DFT results

When the (10-11) In2 Ti3 surface (No. 166) (film 3.9 angstroms in thickness) is calculated with r2SCAN meta-GGA (remark: doubtful: it includes the strain energy of another functional's geometry), the surface energy is 1.43 J/m2.

We ran r2SCAN meta-GGA on the (1 0 0) Gd1 K1 O3 Pd1 surface (No. 12) (film 12.5 angstroms in thickness) (remark: doubtful: it includes the strain energy of another functional's geometry) and found that its surface energy is 0.74 J/m2.

We ran PET-OMAD-S (machine-learned potential) on the (0 1 0) C4 Ta1 W2 Zr1 surface (No. 11) (film 7.8 angstroms in thickness) and found that its surface energy is 3.04 J/m2.

We ran HSE06 hybrid DFT on the (110) surface of Zr2AuAg (P4mm) (9.8 Å film) (remark: doubtful: it includes the strain energy of another functional's geometry) and found that its surface energy is 1.60 J/m2.